{"compound": "hafnium germanate", "space_group": "I4₁/a", "system": "N_O", "method": "r2SCAN, against HSE06's band edges", "photon energy ħω_max at the maximum of the defect emission band [eV]": 2.60, "classical energy barrier to non-radiative capture at the defect [eV]": 1.35}
{"compound": "rankinite (tricalcium disilicate)", "system": "P_O", "method": "r2SCAN, against HSE06's band edges", "photon energy ħω_max at the maximum of the defect emission band [eV]": 2.42, "classical energy barrier to non-radiative capture at the defect [eV]": 1.47}
{"compound": "rock-salt magnesium sulphide", "space_group": "Fm-3m", "system": "Si_S", "method": "r2SCAN, against HSE06's band edges", "photon energy ħω_max at the maximum of the defect emission band [eV]": 1.33, "classical energy barrier to non-radiative capture at the defect [eV]": 0.69}